* (0001)-oriented beta-Si₃N₄ with 6.0 NH₂ plus 6.0 NH per nm² of surface, one impact of a neutral 25 eV Ar atom, incident along the normal, on a line that passes 1.55 Å from H 0.1 Å above the top and 0.40 Å from H 0.8 Å below the top, slab at 0 K: r2SCAN molecular dynamics (remark: one trajectory, not a mean) greatest depth of the Ar (below the host's highest atom, negative above it) 1.19 Å, closest approach of the projectile to any H atom 1.64 Å, closest approach of the projectile to any N atom 1.75 Å, closest approach of the projectile to any Si atom 2.42 Å, greatest recoil energy of any of the slab's Si atoms 1.23 eV, greatest recoil energy of any of the slab's N atoms 7.56 eV